Task: estimate the HSE06 on r²SCAN geometries result for an O atom (bonded to 3 In; 3.58 Å from the defect) at interstitial H (charge -1; as a hydroxyl; nearest metals Ga at 2.4 Å, In at 2.5 Å, In at 2.7 Å, In at 2.9 Å and In at 3.0 Å) in amorphous oxide of In and Ga in the atomic ratio 2:1 (remark: such values missed their lab check; a learned potential made the glass; the structure isn't a minimum in HSE06; it may ionize in a larger cell; metals trap two of the electrons, and in HSE06 such forms are almost never as stable as charge +1).
Answer: quadrupole coupling C_Q of ¹⁷O 3.12 MHz

Q: What does r²SCAN+rVV10 give for MoS2 [P63/mmc] (2H polytype, in shear on (10-10) along [-12-10], other stresses relaxed)?
A: The distance between the Mo-S neighbours that the load stretches most (at 0% shear strain) is 2.404 Å, the distance between the Mo-S neighbours that the load stretches most (at 1.4% shear strain) is 2.409 Å, the distance between the Mo-S neighbours that the load stretches most (at 3.5% shear strain) is 2.418 Å, the distance between the Mo-S neighbours that the load stretches most (at 7% shear strain) is 2.433 Å, the distance between the Mo-S neighbours that the load stretches most (at 10.5% shear strain) is 2.447 Å and the distance between the Mo-S neighbours that the load stretches most (at 14% shear strain) is 2.461 Å.

Q: What does r²SCAN+rVV10//rev-vdW-DF2 give for the reaction Si2H6* + Br* → SiH3SiH2* + HBr* on Si-terminated tetragonal MoSi2(112) precovered with 6.5 Br per nm² (1.24 nm² cell) (remark: not checked against measurements; the surface itself rearranges; the layer rearranges into a higher form than its reference, and a lower one may exist; the layer has a lower arrangement that the search missed)?
A: The reaction energy (each species adsorbed separately) is 0.97 eV.

Task: estimate the G0W0@ωB97X-D3(BJ)//ωB97X-D3(BJ) result for gaseous AlMe2(CH2Ph) (name: (benzyl)dimethylaluminium) (remark: not checked against measurements).
Answer: binding energy of occupied level 8 (counted from the highest, with levels of like energy grouped) 13.8 eV, binding energy of occupied level 9 (counted from the highest, with levels of like energy grouped) 14.1 eV, binding energy of occupied level 10 (counted from the highest, with levels of like energy grouped) 14.4 eV, binding energy of occupied level 11 (counted from the highest, with levels of like energy grouped) 15.4 eV, binding energy of occupied level 12 (counted from the highest, with levels of like energy grouped) 16.9 eV and binding energy of occupied level 13 (counted from the highest, with levels of like energy grouped) 18.9 eV

Q: What does r²SCAN with half a core hole give for an O atom (neighbours Ga at 1.84 Å (which has 4 O), Ga at 1.91 Å (5 O), Ga at 2.03 Å (5 O)) in amorphous oxide of Ga and Zn in the atomic ratio 5:1 (defect-free, quenched sample 4, 1 eV broadening, energy scale calibrated to ZnO's measured peak) (remark: such values missed their lab check; a learned potential made the glass)?
A: The onset of the O K-edge absorption (where the cross-section reaches 0.25 Mb) is 532.66 eV, the centroid of the O K-edge absorption (over 528 to 548 eV) is 539.15 eV, the peak energy of the O K-edge absorption (1st of 2 peaks) is 535.2 eV and the peak energy of the O K-edge absorption (2nd of 2 peaks) is 541.0 eV.

Task: estimate the G0W0@ωB97X-D3(BJ)//ωB97X-D3(BJ) result for gaseous Ru(allyl)Br(CO) (name: (allyl)bromo(carbonyl)ruthenium) (remark: not checked against measurements).
Answer: binding energy of occupied level 13 (counted from the highest, with levels of like energy grouped) 15.9 eV, binding energy of occupied level 14 (counted from the highest, with levels of like energy grouped) 17.4 eV, binding energy of occupied level 15 (counted from the highest, with levels of like energy grouped) 18.9 eV, binding energy of occupied level 16 (counted from the highest, with levels of like energy grouped) 19.7 eV, binding energy of occupied level 17 (counted from the highest, with levels of like energy grouped) 22.7 eV and binding energy of occupied level 18 (counted from the highest, with levels of like energy grouped) 22.8 eV

Q: What does rev-vdW-DF2 on r²SCAN+rVV10 geometries give for a single boron atom on a suspended single-layer 1H-WS₂ membrane with one sulfur atom missing from its upper side (where it lands from above)?
A: The net spin moment is 1 μB.

Q: What does HSE06 on r²SCAN geometries give for an O atom (bonded to 1 In and 2 Ga; to 3 Ga without the defect; 1.50 Å from the defect) at an O vacancy (charge +2; the missing O was bonded to 1 In and 2 Ga; nearest metals Ga at 1.7 Å, Ga at 1.8 Å, In at 2.1 Å, Ga at 2.9 Å and Ga at 3.2 Å) in amorphous oxide of In and Ga in the atomic ratio 1:1 (remark: such values missed their lab check; a learned potential made the glass; includes a lasting rearrangement of the glass)?
A: The quadrupole coupling C_Q of ¹⁷O is 4.08 MHz.

Q: What does HSE06 ΔSCF on r²SCAN+rVV10 geometries give for an O atom (in C2H6O2Sb; bonded to H and Sb; accepting an H bond from O, donating an H bond to O) of the adsorbed product of the step O-Sb(OEt)2* + H2O → O-Sb(OH)(OEt)* + EtOH (earlier: Sb(OEt)3 binds at O-H and loses OEt as EtOH) on (101) surface of α-cristobalite SiO₂ with a single-silanol density of 4.9 nm⁻² (coverage 0.61 per nm²) (remark: not checked against measurements; the product may have lower forms; less sure, as electrons probably drifted into a level that the hole pulls down)?
A: The core-level O 1s binding-energy shift (relative to O bonded to 2 H in gaseous H2O) is -2.11 eV.

Task: estimate the r²SCAN+rVV10 result for hydroxylated rutile SnO2(110), with 4.7 terminal OH and 4.7 bridging OH per nm², after replacing 2.3 OH per nm² by Br (1.29 nm² cell) (remark: from a provisional projection; sensitive to the slab's thickness).
Answer: mean ICOHP of the intact back bonds to O before the modification (surface Sn bonded to 1 Br of the added atoms) -4.54 eV and mean ICOHP of the intact back bonds to O after the modification (surface Sn bonded to 1 Br of the added atoms) -4.56 eV

Task: estimate the harmonic transition-state theory on RPBE//rev-vdW-DF2 result for the reaction dmap* → CH3N(CH3)CH2C(CH3)O* + H* on Al-terminated Ni2Al3(10-11) (dmap: 1-dimethylamino-2-propoxide) (remark: the barrier may be too low, as DFT didn't follow the whole path).
Answer: log10 of the forward rate constant in s⁻¹ (200 °C) -1.8, log10 of the forward rate constant in s⁻¹ (300 °C) 0.9, log10 of the forward rate constant in s⁻¹ (400 °C) 2.8 and log10 of the backward rate constant in s⁻¹ (300 °C, per site at unit coverages) 0.2

Task: estimate the r²SCAN-D4/SMD//B3LYP-D4 result for F⁻-induced Si–Si bond scission in the silicon model cluster SiH(SiH₃)₂–SiH₃ in water (2 further explicit waters, etchant at 1 mol/L, associative path) (remark: this method missed its lab check).
Answer: Gibbs energy barrier at 25 °C (largest rise from the reactants or any minimum reached first) 104.4 kJ/mol and log10 of the Eyring rate per bond in s⁻¹ (25 °C, 1 mol/L of etchant) -5.5

Task: estimate the r²SCAN+rVV10 result for Ti-doped polar orthorhombic Hf₀.₅Zr₀.₅O₂ (Pca2₁) with Ti on 12.5% of cation sites (clamped to the polar phase's (111) plane at 0% biaxial strain, in its own lowest orientation, one quasi-random Hf14Zr14Ti4O64 cell).
Answer: effective coordination number of Ti 6.0, mean bond length of Ti 2.011 Å, effective coordination number of Hf 6.7, mean bond length of Hf 2.126 Å, effective coordination number of Zr 6.7 and mean bond length of Zr 2.139 Å

Q: What does rev-vdW-DF2 give for the band of the bend of CH bonded to two C and Ru (mixed with the C-C stretch of CH bonded to two C and Ru; the 4th highest in wavenumber of 7 such; one mode per cell) at the reacting site after the step C5H5* → C5H4* + H* (earlier: Cp is adsorbed alone) on bare Ru(0001) (1.0 nm² cell) (remark: not checked against measurements; the product may have lower forms)?
A: The infrared intensity (per cell, field normal to the surface) is 0.0 km/mol.

Q: What does finite-field PBEsol give for those unreacted Si-H bonds that were held in place (6 per cell) around the step SiH2Cl2(g) → SiH2Cl* + Cl* (at two neighbouring top atoms (bare Si and bare Si)) on otherwise H-terminated Si(111) (1.2 nm² cell) (remark: not checked against measurements; each bond is taken as a local mode)?
A: The summed infrared intensity of their stretches (before the step, field normal to the surface) is 63 km/mol.

Task: estimate the HSE06 ΔSCF result for an O atom (bonded to 1 C at 1.24 Å and 1 In at 2.28 Å with an angle of 128°; bonded to the added C; 1.5 Å into the amorphous InGaZn4O7 from the interface) at C on O's site with added H (charge +7; 2.8 Å into the amorphous InGaZn4O7 from the interface) in a stack of a-Al₂O₃ on a-InGaZn₄O₇ (remark: atoms' shifts narrowly missed their lab check; one small model of the interface; includes a wider rearrangement of the stack; an unsure alignment; atoms move off their sites).
Answer: core-level O 1s binding-energy shift (relative to the mean line inside the amorphous InGaZn4O7 without the defect) 2.82 eV